First-principles data

[revPBE+D3] orthorhombic BaHo2ZnO5 (Pnma) (remark: of the electrons alone, at long wavelengths): index of refraction (n) = 2.13, optical birefringence = 0.0253
[B3LYP] diamond (C), with r2SCAN cell and atomic positions: calculated band gap = 5.99 eV; vs experiment: band gap 5.4 eV (diamond, 300 K)
[rVV10] α-SnSe: ΔH_f = -0.47 eV atom⁻¹; vs experiment: formation enthalpy -88.6 kJ/mol, or -0.459 eV/atom
[r2SCAN+D4] phase II CsNO3: lattice parameter a = 10.823 angstrom, cell parameter along the c axis = 7.668 angstrom; vs experiment: a = 10.95, c = 7.716 Å (II (trigonal), 298 K)
[r2SCAN0] C15 ZrZn2: ΔH_f = -0.40 eV atom⁻¹; vs experiment: formation enthalpy -148 kJ/mol (298 K)
[GGA-PBEsol] monoclinic SrGa2O4 (P2_1/c): lattice parameter a = 8.351 angstrom, b-axis length = 8.969 angstrom, cell parameter along the c axis = 10.675 angstrom, interaxial angle β = 94.00 °
[r²SCAN] baryte (BaSO4): shear modulus of a randomly oriented polycrystal = 20.4 GPa, aggregate Young's modulus = 54.7 GPa, isotropic Poisson ratio ν = 0.344, stiffness matrix element C11 = 96.9 GPa, stiffness matrix element C12 = 51.7 GPa, stiffness matrix element C13 = 35.0 GPa; vs experiment: shear modulus 23.8 GPa (barite, isotropic polycrystalline average), Young's modulus 57.8 GPa (barite, polycrystal, natural massive barite), Poisson's ratio 0.31 (barite, isotropic polycrystal average)
[r2SCANh] orthorhombic Sb2S3: shear modulus of a randomly oriented polycrystal = 13.3 GPa, aggregate Young's modulus = 32.8 GPa, isotropic Poisson ratio ν = 0.236, stiffness matrix element C11 = 20.3 GPa, stiffness matrix element C12 = 11.8 GPa, stiffness matrix element C13 = 7.9 GPa